transition state of the gas-phase ligand exchange Ru(dmpd)2 + AlH3 → RuH(dmpd) + AlH2(dmpd), singlet path, step 1 of 2; dmpd: 2,4-dimethylpentadienyl | ωB97X-D3(BJ) | Ru-C distance (bond that the reaction breaks) 2.18 Å | Ru-C Mayer bond order (bond that the reaction breaks) 1.90 | Al-H distance (bond that the reaction breaks) 1.61 Å | Al-H Mayer bond order (bond that the reaction breaks) 0.82 | Ru-H distance (bond that the reaction forms) 2.85 Å | Ru-H Mayer bond order (bond that the reaction forms) 0.11
interstitial B in the subsurface of Ni/Si-terminated NiSi(111), axes b < a < c, 1.3 B atoms/nm², most stable site up to 2.15 Å deep | rev-vdW-DF2 | vibrational frequency of B in the fixed host (lowest of three modes) 303 cm⁻¹ | vibrational frequency of B in the fixed host (middle of three modes) 499 cm⁻¹ | vibrational frequency of B in the fixed host (highest of three modes) 567 cm⁻¹
surface reaction CH3C(O)2CHC(CH)O_ads → CH3C(O)2CC(CH)O_ads + H_ads on single-crystal Ru(10-15) | r2SCAN+rVV10//rev-vdW-DF2 (remark: not checked against measurements) | reaction energy (each species adsorbed separately) -0.36 eV
amorphous In-Ga-O with In:Ga = 1:2, In atom (bonded to 5 O; 2.74 Å from the defect) at an O vacancy holding one H (charge +1; as H on metal; the missing O was bonded to 2 In and 2 Ga; nearest metals Ga at 1.8 Å, Ga at 2.2 Å, In at 2.3 Å, In at 2.7 Å and Ga at 3.5 Å) | r²SCAN (remark: not checked against measurements; a learned potential made the glass; includes a lasting rearrangement of the glass; without the cell's charged background, about 0.2 eV higher per unit of positive charge; with the core hole its sign may differ) | initial-state In 1s binding-energy shift (relative to its element's mean in the defect-free film) 0.08 eV | initial-state In 1s binding-energy shift (relative to the same atom without the defect) 0.10 eV